First-principles data

Q: What does GLLB-SC give for Ca3GeSe4 [#123]?
A: The calculated band gap is 1.66 eV.

Q: What does DFT (r2SCAN) give for SrCaFeGeO6 [I-4m2]?
A: The density of states within about 0.4 eV of the Fermi level is 0.069 states/eV per atom, the spin polarisation near the Fermi level is 70.80 % and the largest spin moment on one atom is 3.353 μB.